First-principles data

evGW0@r2SCAN run on mercury chromite (I41/amd) finished: theoretical smallest direct gap = 2.345 eV
HSE06+D3 run on In7GaTe3Se5 (P3m1), at 4.5 GPa finished: theoretical smallest direct gap = 0.870 eV
HSE06 run on KTlO (C2/m), +0.8% uniaxial strain along [100] finished: theoretical smallest direct gap = 2.567 eV
HSE03 run on Al1 Ga1 O7 Zn4 (P63/mmc), lattice parameters set to Zn4InAlO7 values finished: theoretical smallest direct gap = 2.562 eV